Computed values

| Compound | Case | Functional | ΔE vs. the undeformed cell [meV atom⁻¹] | avg. in-plane stress (+ = tension) [GPa] |
|---|---|---|---|---|
| NiAs-type molybdenum mononitride | (0001)-plane biaxial strain: +0.5% | PET-OMAD-S (machine-learned potential) | 0.876 | 2.855 |